Task: estimate the HSE06 on r2SCAN geometries result for an O atom (bonded to 2 In and 1 Zn; 2.90 Å from the defect) at an O vacancy (charge 0; the missing O was bonded to 2 In and 2 Zn; nearest metals In at 1.6 Å, Zn at 1.9 Å, In at 2.2 Å, Zn at 2.7 Å and In at 3.8 Å) in a-InZnO (In:Zn = 5:1) (remark: such values missed their lab check; a learned potential made the glass; it may ionize in a larger cell).
Answer: ¹⁷O quadrupole coupling constant (C_Q) 5.42 MHz

Q: What does HSE06 on r2SCAN geometries give for an O atom (bonded to 2 In, 1 Ga and 1 Zn at 1.94 to 2.16 Å) in amorphous indium gallium zinc oxide with an atomic ratio of In:Ga:Zn = 1:4:1 (defect-free, melt-quenched sample 4) (remark: such values missed their lab check; a learned potential made the glass)?
A: The ¹⁷O quadrupole coupling constant (C_Q) is 2.14 MHz.

Task: estimate the LAK on r2SCAN geometries result for an O atom (bonded to 2 In and 2 Zn; 3.49 Å from the defect) at an O vacancy holding one H (charge -1; as H on metal; the missing O was bonded to 4 In; nearest metals In at 1.8 Å, In at 1.9 Å, In at 2.1 Å, In at 2.8 Å and Ga at 3.7 Å) in amorphous In-Ga-Zn oxide (In:Ga:Zn = 5:1:3) (remark: such values missed their lab check; a learned potential made the glass; it may ionize in a larger cell; metals trap two of the electrons, and in HSE06 such forms are almost never as stable as charge +1).
Answer: ¹⁷O quadrupole coupling constant (C_Q) -1.32 MHz

Q: What does HSE06 on r2SCAN geometries give for an O atom (bonded to 2 Ga and 1 Zn at 1.85 to 2.07 Å) in a-GaZnO (Ga:Zn = 1:1) (defect-free, melt-quenched sample 3) (remark: such values missed their lab check; a learned potential made the glass)?
A: The ¹⁷O quadrupole coupling constant (C_Q) is 4.86 MHz.

Task: estimate the r2SCAN meta-GGA result for an O atom (of a hydroxyl; neighbours Zn at 1.90 Å (which has 4 O), Zn at 1.95 Å (4 O), Zn at 2.03 Å (5 O); H at 1.032 Å; 1.03 Å from the defect) at interstitial H (charge +1; as a hydroxyl; nearest metals Zn at 2.3 Å, Zn at 2.4 Å, Zn at 2.5 Å, Ga at 2.6 Å and In at 2.9 Å) in amorphous InGaZnO4 (cooled at 3 K/ps) (remark: such values missed their lab check; a learned potential made the glass; includes a lasting rearrangement of the glass; the sign means little, as η is near 1).
Answer: ¹⁷O quadrupole coupling constant (C_Q) -2.98 MHz and quadrupolar asymmetry 0.91

Q: What does LAK on r2SCAN geometries give for an O atom (bonded to 1 In, 1 Ga and 1 Zn; 2.68 Å from the defect) at interstitial H (charge +1; as a hydroxyl; nearest metals Zn at 2.5 Å, Ga at 2.5 Å, Zn at 2.5 Å, In at 2.7 Å and In at 2.7 Å) in amorphous indium gallium zinc oxide with an atomic ratio of In:Ga:Zn = 2:1:2 (remark: such values missed their lab check; a learned potential made the glass; includes a lasting rearrangement of the glass)?
A: The ¹⁷O quadrupole coupling constant (C_Q) is 3.93 MHz.

Q: What does LAK on r2SCAN geometries give for an O atom (bonded to 2 In and 2 Zn; 3.92 Å from the defect) at interstitial H (charge -1; as H on metal; nearest metals Zn at 1.6 Å, In at 2.0 Å, Zn at 2.7 Å, Zn at 2.8 Å and Zn at 3.1 Å) in amorphous indium gallium zinc oxide with an atomic ratio of In:Ga:Zn = 4:2:3 (remark: such values missed their lab check; a learned potential made the glass; usually not the lowest form at this charge; includes a lasting rearrangement of the glass)?
A: The ¹⁷O quadrupole coupling constant (C_Q) is -2.17 MHz.

Task: estimate the LAK on r2SCAN geometries result for an O atom (bonded to 1 Ga and 3 Zn; 3.00 Å from the defect) at an O vacancy with one H 3.1 Å away (charge -1; as H on metal; the missing O was bonded to 1 In, 1 Ga and 2 Zn; the metals nearest to the vacant site are In at 1.7 Å, In at 2.1 Å, Zn at 2.2 Å, Ga at 2.7 Å and Zn at 3.2 Å) in amorphous indium gallium zinc oxide with an atomic ratio of In:Ga:Zn = 1:1:2 (remark: such values missed their lab check; a learned potential made the glass; metals trap two of the electrons, and in HSE06 such forms are almost never as stable as charge +1; includes a lasting rearrangement of the glass).
Answer: ¹⁷O quadrupole coupling constant (C_Q) 1.86 MHz

Task: estimate the r2SCAN meta-GGA result for an O atom (bonded to 1 In, 2 Ga and 1 Zn; 2.51 Å from the defect) at an O vacancy (charge +2; the missing O was bonded to 2 In, 1 Ga and 1 Zn; nearest metals In at 2.3 Å, Zn at 2.3 Å, In at 2.9 Å, Ga at 2.9 Å and Ga at 3.4 Å) in amorphous indium gallium zinc oxide with an atomic ratio of In:Ga:Zn = 2:3:1 (remark: such values missed their lab check; a learned potential made the glass).
Answer: ¹⁷O quadrupole coupling constant (C_Q) 2.11 MHz and quadrupolar asymmetry 0.68

Q: What does r2SCAN meta-GGA give for an O atom (bonded to 4 In at 2.16 to 2.43 Å) in a-InZnO (In:Zn = 2:1) (defect-free, melt-quenched sample 3) (remark: such values missed their lab check; a learned potential made the glass)?
A: The ¹⁷O quadrupole coupling constant (C_Q) is 1.86 MHz and the quadrupolar asymmetry is 0.82.

Q: What does HSE06 on r2SCAN geometries give for an O atom (bonded to 1 In and 2 Ga; to 2 In and 1 Ga without the defect; 1.79 Å from the defect) at an O vacancy (charge +2; the missing O was bonded to 1 In and 2 Ga; nearest metals Ga at 2.1 Å, In at 2.3 Å, Ga at 2.4 Å, Ga at 3.0 Å and In at 3.5 Å) in a-InGaO (In:Ga = 1:1) (remark: such values missed their lab check; a learned potential made the glass)?
A: The ¹⁷O quadrupole coupling constant (C_Q) is 5.27 MHz.

Q: What does HSE06 on r2SCAN geometries give for an O atom (bonded to 3 In and 1 Zn; 3.39 Å from the defect) at an O vacancy holding one H (charge +1; as H on metal; the missing O was bonded to 4 In; nearest metals In at 2.0 Å, In at 2.2 Å, In at 2.2 Å, In at 2.3 Å and Ga at 3.3 Å) in amorphous indium gallium zinc oxide with an atomic ratio of In:Ga:Zn = 3:2:1 (remark: such values missed their lab check; a learned potential made the glass; the sign means little, as η is near 1)?
A: The ¹⁷O quadrupole coupling constant (C_Q) is -1.40 MHz.

Task: estimate the LAK on r2SCAN geometries result for an O atom (bonded to 4 In; 2.69 Å from the defect) at interstitial H (charge -1; as a hydroxyl; nearest metals Zn at 2.6 Å, In at 2.7 Å, In at 3.0 Å, In at 3.1 Å and In at 3.1 Å) in amorphous indium gallium zinc oxide with an atomic ratio of In:Ga:Zn = 2:1:1 (remark: such values missed their lab check; a learned potential made the glass; metals trap two of the electrons, and in HSE06 such forms are almost never as stable as charge +1; includes a lasting rearrangement of the glass).
Answer: ¹⁷O quadrupole coupling constant (C_Q) 3.10 MHz

Task: estimate the r2SCAN meta-GGA result for an O atom (bonded to 3 Ga at 1.83 to 1.95 Å) (the highest in coupling of 3 such) in amorphous Ga-Zn oxide (Ga:Zn = 5:1) (defect-free, quenched sample 4) (remark: such values missed their lab check; a learned potential made the glass).
Answer: ¹⁷O quadrupole coupling constant (C_Q) 5.41 MHz and quadrupolar asymmetry 0.45

Q: What does LAK on r2SCAN geometries give for an O atom (bonded to 2 In and 1 Ga; 2.99 Å from the defect) at an O vacancy holding one H (charge -1; as H on metal; the missing O was bonded to 3 In and 1 Ga; nearest metals In at 2.1 Å, In at 2.2 Å, Ga at 2.5 Å, In at 2.7 Å and In at 3.6 Å) in a-InGaO (In:Ga = 3:1) (remark: such values missed their lab check; a learned potential made the glass; it may ionize in a larger cell; metals trap two of the electrons, and in HSE06 such forms are almost never as stable as charge +1)?
A: The ¹⁷O quadrupole coupling constant (C_Q) is 5.24 MHz.

Q: What does HSE06 on r2SCAN geometries give for an O atom (bonded to 3 In and 1 Zn; 3.38 Å from the defect) at interstitial H (charge -1; as H on metal; nearest metals Ga at 1.6 Å, In at 2.0 Å, In at 3.1 Å, In at 3.3 Å and In at 3.4 Å) in amorphous indium gallium zinc oxide with an atomic ratio of In:Ga:Zn = 4:1:1 (remark: such values missed their lab check; a learned potential made the glass; usually not the lowest form at this charge; includes a lasting rearrangement of the glass)?
A: The ¹⁷O quadrupole coupling constant (C_Q) is -2.55 MHz.

Task: estimate the HSE06 on r2SCAN geometries result for an O atom (bonded to 2 In and 1 Ga at 1.80 to 2.23 Å) in a-InGaO (In:Ga = 2:1) (defect-free, melt-quenched sample 4) (remark: such values missed their lab check; a learned potential made the glass).
Answer: ¹⁷O quadrupole coupling constant (C_Q) -5.28 MHz

Q: What does LAK on r2SCAN geometries give for an O atom (bonded to 2 In and 2 Zn; 2.93 Å from the defect) at an O vacancy holding two H (charge 0; as two H on metals; the missing O was bonded to 4 Zn; nearest metals Zn at 1.9 Å, Zn at 1.9 Å, Zn at 1.9 Å, Zn at 2.2 Å and Ga at 3.5 Å) in amorphous indium gallium zinc oxide with an atomic ratio of In:Ga:Zn = 5:1:6 (remark: such values missed their lab check; a learned potential made the glass)?
A: The ¹⁷O quadrupole coupling constant (C_Q) is -1.50 MHz.

Q: What does HSE06 on r2SCAN geometries give for an O atom (bonded to 3 Ga at 1.85 to 2.02 Å) in amorphous In-Ga oxide (In:Ga = 1:2) (defect-free, quenched sample 5) (remark: such values missed their lab check; a learned potential made the glass)?
A: The ¹⁷O quadrupole coupling constant (C_Q) is 5.33 MHz.

Task: estimate the LAK on r2SCAN geometries result for an O atom (bonded to 1 Ga and 2 Zn; 3.64 Å from the defect) at interstitial H (charge -1; as a hydroxyl; nearest metals Ga at 2.4 Å, Ga at 2.4 Å, Ga at 2.7 Å, Zn at 2.8 Å and Ga at 3.1 Å) in amorphous Ga-Zn oxide (Ga:Zn = 2:1) (remark: such values missed their lab check; a learned potential made the glass; metals trap two of the electrons; includes a lasting rearrangement of the glass; the sign means little, as η is near 1).
Answer: ¹⁷O quadrupole coupling constant (C_Q) -4.16 MHz

Q: What does HSE06 on r2SCAN geometries give for an O atom (bonded to 2 In and 1 Zn; 3.10 Å from the defect) at an O vacancy holding one H (charge +1; as H on metal; the missing O was bonded to 2 In and 2 Zn; nearest metals Zn at 1.9 Å, In at 2.2 Å, In at 2.4 Å, Zn at 2.7 Å and Zn at 3.6 Å) in a-InZnO (In:Zn = 1:5) (remark: such values missed their lab check; a learned potential made the glass)?
A: The ¹⁷O quadrupole coupling constant (C_Q) is 5.03 MHz.

Task: estimate the LAK on r2SCAN geometries result for an O atom (bonded to 1 In and 2 Ga; 3.73 Å from the defect) at interstitial H (charge +1; as a hydroxyl; nearest metals Ga at 2.4 Å, Ga at 2.6 Å, Ga at 2.9 Å, Ga at 2.9 Å and In at 3.1 Å) in a-InGaO (In:Ga = 1:5) (remark: such values missed their lab check; a learned potential made the glass; includes a lasting rearrangement of the glass).
Answer: ¹⁷O quadrupole coupling constant (C_Q) -3.98 MHz

Task: estimate the HSE06 on r2SCAN geometries result for an O atom (bonded to 3 Ga; 3.60 Å from the defect) at interstitial H (charge -1; as H on metal; nearest metals Ga at 1.6 Å, Ga at 2.0 Å, Ga at 2.7 Å, Ga at 2.9 Å and Ga at 2.9 Å) in glassy Ga2O3 (remark: such values missed their lab check; a learned potential made the glass; usually not the lowest form at this charge).
Answer: ¹⁷O quadrupole coupling constant (C_Q) 5.31 MHz

Task: estimate the HSE06 on r2SCAN geometries result for an O atom (bonded to 2 In and 2 Zn; 3.18 Å from the defect) at an O vacancy with one H 3.4 Å away (charge -1; as H on metal; the missing O was bonded to 3 In and 1 Zn; the metals nearest to the vacant site are In at 1.7 Å, Zn at 2.0 Å, Zn at 2.2 Å, Zn at 2.7 Å and Zn at 3.0 Å) in a-InZnO (In:Zn = 1:3) (remark: such values missed their lab check; a learned potential made the glass; it may ionize in a larger cell; metals trap two of the electrons, and in HSE06 such forms are almost never as stable as charge +1).
Answer: ¹⁷O quadrupole coupling constant (C_Q) 3.13 MHz

Q: What does LAK on r2SCAN geometries give for an O atom (bonded to 1 Ga and 3 Zn; 2.76 Å from the defect) at an O vacancy with one H 2.4 Å away (charge -1; as H on metal; the missing O was bonded to 4 Zn; the metals nearest to the vacant site are Zn at 1.6 Å, Zn at 1.6 Å, Zn at 1.8 Å, Zn at 2.3 Å and Zn at 3.2 Å) in a-GaZnO (Ga:Zn = 1:5) (remark: such values missed their lab check; a learned potential made the glass; the structure isn't a minimum in HSE06; it may ionize in a larger cell; metals trap two of the electrons, and in HSE06 such forms are almost never as stable as charge +1)?
A: The ¹⁷O quadrupole coupling constant (C_Q) is 4.49 MHz.

Task: estimate the HSE06 on r2SCAN geometries result for an O atom (bonded to 2 In and 2 Zn at 1.94 to 2.20 Å) in a-InZnO (In:Zn = 1:2) (defect-free, melt-quenched sample 6) (remark: such values missed their lab check; a learned potential made the glass).
Answer: ¹⁷O quadrupole coupling constant (C_Q) -2.18 MHz